Simulation summary

amorphous InGaZnO4 with 6.9 OH per nm², band of the bend of OH bonded to two Zn (the higher in wavenumber of 2 such; one mode per cell) at the reacting site after the step O-H* + SiH3(NiPr2) → O-SiH3* + HNiPr2, 1.2 nm² cell | r²SCAN+rVV10 (remark: such values missed their lab check in r2SCAN+rVV10; one small patch, and a learned potential made the glass; the product may have lower forms) | band position (harmonic approximation) 840 cm^-1 | harmonic vibrational frequency upon H-to-D isotopic substitution 622 cm^-1
pre-reaction complex of the gas-phase protolysis InF3 + H2O2 → In(OOH)F2 + HF, singlet | PW6B95-D3(BJ)//ωB97X-D3(BJ) (remark: not checked against measurements) | enthalpy relative to the separated reactants at 298 K -90.1 kJ mol⁻¹
amorphous indium gallium zinc oxide with an atomic ratio of In:Ga:Zn = 2:1:3, O atom (bonded to 2 In and 1 Zn; 3.24 Å from the defect) at an O vacancy holding one H (charge -1; as H on metal; the missing O was bonded to 3 In; nearest metals In at 2.1 Å, In at 2.6 Å, In at 2.6 Å, Ga at 2.6 Å and Ga at 3.1 Å) | DFT-r2SCAN (remark: not checked against measurements; a learned potential made the glass; the structure isn't a minimum in HSE06; it may ionize in a larger cell; metals trap two of the electrons, and in HSE06 such forms are almost never as stable as charge +1; without the cell's charged background, about 0.2 eV higher per unit of positive charge; with the core hole its sign may differ) | O 1s binding energy shift in the initial-state approximation, relative to the O mean in the pristine film -0.21 eV | initial-state O 1s core-level binding energy shift relative to the same atom in the defect-free structure 0.02 eV
TS2 of aqueous HF/H3PO4 etching of the Si-N bond in Si(NHSiH3)2F-NHSiH3, a silicon nitride cluster, 3 further explicit waters, etchant at 1 mol/L, its parts already together, associative path; at this point: H transfer | B3LYP-D4/C-PCM | Si–N distance to the leaving group 1.790 Å | abs(ν_imag) 957 cm^-1
Ru2Al3 in No. 139, free-standing [100] nanowire (d = 1.34 nm), 32 atoms per repeat, as Al19Ru13, in a competing nonmagnetic state | RPBE on rescaled r²SCAN geometries (remark: its moments gain little, and may vanish with more k-points) | energy per 32-atom cell relative to the spin state with moments of up to 0.13 μB summing to 0.17 μB 0.001 eV
Mn atom replacing Si at the coincident-lattice interface between tetragonal WSi2(110) and the Si-terminated (111) face of 3C-SiC, substituting on the most compressed Si site, one solute atom per 0.71 nm², matched at 4:9 surface cells, rotated by 0.2°, SiC strained by -1.7% and -2.5% | DFT-r2SCAN (remark: not checked against measurements; an idealized interface, with no sites tried inside the SiC) | energy change on moving the solute from a substitutional site in bulk WSi2 to the segregation site 0.65 eV
fluorinated monoclinic HfO2(-111) surface (18.3 F/nm²), O atom (bonded to C; one of 5 alike) of intact adsorbed dicobalt hexacarbonyl tert-butylacetylene, coverage 0.76 per nm² | r²SCAN ΔSCF on r²SCAN+rVV10 geometries (remark: its lab check passed, but had no case like this; the surface is metastable, as it has a lower form; a bond of the surface opens; less sure, as electrons probably drifted into a level that the hole pulls down) | binding energy Eb of the oxygen 1s level with respect to the vacuum level of the surface without adsorbates (calibrated to one measured line) 539.50 eV | binding energy offset of the oxygen 1s photoemission peak from the substrate's own peak 1.66 eV | final-state contribution to the O 1s core-level shift relative to the substrate peak 0.77 eV
α-Al2O3 in R-3c, Cl on O's site next to Y on Al's site, charge +1 | DFT-r2SCAN (remark: such values missed their lab check, which had only other elements) | initial-state Al 2p core-level binding-energy shift relative to the perfect crystal (single atom 2.5 Å from the defect center, lower value of the 2 inequivalent sites at that distance) 0.42 eV | initial-state Al 2p core-level binding energy shift relative to the pristine crystal for an atom 2.5 Å from the defect center (higher value of 2 inequivalent site types at that distance) 0.49 eV | initial-state ΔBE(Al 2p) vs. defect-free crystal (single atom at r = 3.1 Å from defect center) 0.50 eV
gas-phase dissociative ionization e⁻ + ZrCl3(dmae) → ZrCl3 + dmae⁺ (rearranged) + 2 e⁻, dmae: 2-dimethylaminoethoxo | ωB97M-V//ωB97X-D3(BJ) (remark: not checked against measurements) | Eth (thermochemical, 0 K) 10.29 eV
uncovered (0001) face of ruthenium, Si atom (in C3H9Si; bonded to 3 C, and to 3 Ru of the surface) of the adsorbed product of the step SiMe3(NMe2) → SiMe3* + NMe2*, coverage 0.99 per nm² | r²SCAN ΔSCF on r²SCAN+rVV10 geometries (remark: not checked against measurements; the product may have lower forms) | core-level Si 2p3/2 binding-energy shift (relative to Si bonded to N and 3 C in gaseous SiMe3(NMe2), after adding the adsorbate-free surface's work function) -1.07 eV | initial-state part of the Si 2p3/2 shift (relative to Si bonded to N and 3 C in gaseous SiMe3(NMe2), after adding the adsorbate-free surface's work function) 1.70 eV | final-state (screening) part of the Si 2p3/2 shift (relative to Si bonded to N and 3 C in gaseous SiMe3(NMe2), after adding the adsorbate-free surface's work function) -2.77 eV
a 5-atom Pt cluster on β-Si3N4(10-10) with 4.5 NH2 and 4.5 NH per nm², lowest form found, unreacted with the surface | rev-vdW-DF2 (remark: the same calculation in r2SCAN+rVV10 missed its lab check; may include a change of the surface itself; a lower flat form between the capping groups may have been missed; the program warned about an electronic state; the flat form isn't level) | E_bind per atom, free-atom reference (positive = stable) 4.19 eV
Fe/NiSi(010) (single adatom, clean surface, Pnma setting with b shortest) | r²SCAN+rVV10 (remark: probably depends on the cell's size; functionals disagree on its spin; the thin slab distorts; the surface is metastable, as it has a lower form) | dTS(ad–Si), shortest, lowest-barrier hop 2.26 Å | saddle-point height over the outermost atom of the clean surface, lowest-energy hopping path 1.30 Å | QTAIM (Bader) charge at the saddle point of the lowest-barrier hop 0.26 e | magnitude of the adatom's Hirshfeld spin moment at the transition state of the lowest-barrier hop 3.38 Bohr magnetons